MgCdZn2Se4 (P-42m) by PBEsol => hole mass (harmonic mean over directions) 0.281 m_e, shear modulus (Hill average) 20.36 GPa, Young's modulus (Hill average) 54.54 GPa, elastic constant C11 71.29 GPa, elastic constant C12 47.86 GPa
K5AuAs2 (R-3m) by r2SCAN (remark: doubtful) => hole mass (harmonic mean over directions) 2.817 m_e
rhombohedral ordered MgS0.25Se0.25Te0.5 (R3m) by AM05 => hole mass (harmonic mean over directions) 0.496 m_e
SrAl2S4 (I422) by PBEsol+SOC (remark: doubtful) => hole mass (harmonic mean over directions) 1.333 m_e